DFT results

vdW-DF-cx run on HfTi₂FeOs₂Al₆ (Imm2, #44) (remark: doubtful: it includes the strain energy of another functional's geometry) finished: mixing energy relative to HfTi₂Os₃Al₆ and HfTi₂Fe₃Al₆ in the Imm2 structure = -7.151 meV per atom